Computed values

C<sub>12</sub>H<sub>8</sub>N<sub>2</sub>O<sub>4</sub>S [C2/c, no. 15] by r2SCAN+rVV10 -> calculated minimum direct band gap 1.89 eV
Pa<sub>2</sub>AmO<sub>7</sub> (protactinium americium oxide) [R-3m, no. 166] by HSE06 -> calculated minimum direct band gap 2.24 eV
ordered Ba<sub>0.5</sub>Ca<sub>0.5</sub>O [Pnma, no. 62] by HSE06 -> calculated minimum direct band gap 4.27 eV, calculated band-gap energy (incl. SOC) 4.27 eV
Ge1 K2 S5 Ti1 [Cmc2<sub>1</sub>, no. 36] by HSE06 -> calculated minimum direct band gap 2.00 eV, calculated band-gap energy (incl. SOC) 2.00 eV
Rb3Ce2ScSe6 [C2/m] by HSE06 -> calculated minimum direct band gap 3.08 eV
AcAg(SeO3)2 [R-3] by HSE06 -> calculated minimum direct band gap 5.26 eV, calculated band-gap energy (incl. SOC) 5.10 eV, calculated lowest direct energy gap with spin–orbit effects 5.23 eV
LaMg<sub>2</sub>CrN<sub>4</sub> (lanthanum magnesium chromium nitride) [Pmn2<sub>1</sub>, no. 31] by HSE06 -> calculated minimum direct band gap 1.91 eV
C<sub>18</sub>H<sub>6</sub>Br<sub>2</sub>N<sub>2</sub>O<sub>2</sub> [P2<sub>1</sub>/c, no. 14] by HSE06 -> calculated minimum direct band gap 1.93 eV, calculated band-gap energy (incl. SOC) 1.89 eV